Computed values

RPBE gives the AuCu3-type Pb₃Pu (111) surface a ΔE_ads(OH) at the RPBE level of -0.96 eV.
HSEsol predicts that Ag₅LaF₈ in I-4m2 has a calculated lowest direct bandgap of 2.83 eV, a volumetric mass density of 6.56 g/cm3 and an energy above the convex hull of competing phases of 31 meV atom⁻¹.
r2SCAN+rVV10 predicts that the Sn₂AgTe₃ (01-13) surface in P-3m1 has a surface energy per unit area of 0.45 J m⁻².
r2SCAN gives half-Heusler BiPtHo an E_form of -1.18 eV atom⁻¹.
r2SCAN+rVV10 predicts that UGeTe₄ in Cmc2₁ has a calculated band gap E_g of an isolated single layer of 0.16 eV.
r2SCAN gives Th₅Ge₃ in P6₃/mcm an elastic shear modulus of 42 GPa and an elastic modulus of 108 GPa.
r2SCAN gives the SnNi₂Gd (110) surface in Fm-3m a surface energy per unit area of 0.95 J m⁻².
r2SCAN predicts that K2Te2O5 in P21/c has a depth of the electron polaron state below the conduction band minimum of 3.21 eV, an energy gain on self-trapping of an excess electron of 1.17 eV and a depth of the small electron polaron state localised on tellurium of 3.21 eV.